DFT results

Q: What does DFT-r2SCAN give for TaTiNb5Pd (Immm) (+1.2% uniaxial strain along [100])?
A: The maximum first-shell Pd–neighbour separation r_max is 2.826 Å and the average transverse strain is -0.465 %.

Q: What does DFT-r2SCAN give for ZrPd₆Ga intermetallic (Amm2) (+1.5% biaxial strain in the (001) plane)?
A: The maximum first-shell Pd–neighbour separation r_max is 2.863 Å and the out-of-plane strain ε⊥ for the (001) orientation is -1.292 %.